{"compound": "Ag-decorated Σ3 (112)[1-10] coherent twin boundary of bcc W", "system": "dopant on W site, 2.71 dopant atoms/nm²", "method": "PBEsol + Landauer transport", "remark": "the same calculation in r2SCAN missed its lab check on pure metals' clean boundaries; may not be converged", "change in specific resistance relative to the clean grain boundary [fΩ m²]": 0.265, "specific resistance [fΩ m²]": 1.23, "mean probability of electron backscattering at the interface [%]": 53.1, "Landauer conductance divided by cross-sectional area [×10¹⁵ S/m²]": 0.4321}
{"compound": "Ru at the Σ11 (113)[1-10] STGB of Ir (fcc)", "system": "dopant on Ir site, 1.17 dopant atoms/nm²", "method": "PBEsol with spin–orbit coupling + Landauer transport", "remark": "the same calculation in r2SCAN missed its lab check on pure metals' clean boundaries; the solute hardly binds there; the solute's site lies off the boundary plane; may not be converged", "change in specific resistance relative to the clean grain boundary [fΩ m²]": 0.010, "specific resistance [fΩ m²]": 0.339, "mean probability of electron backscattering at the interface [%]": 39.6, "Landauer conductance divided by cross-sectional area [×10¹⁵ S/m²]": 1.170}